Compound	Space group	Case	Theory	Remark	Specific surface energy [J m⁻²]
(11-20) Ni2AuSn2 surface	P3m1, no. 156	8.5 Å thin film	DFT (PBEsol)	-	1.12
(110) TiTaIr2 surface	P4/mmm, no. 123	10.2 Å thin film	r²SCAN+SOC	doubtful: it includes the strain energy of another functional's geometry	2.65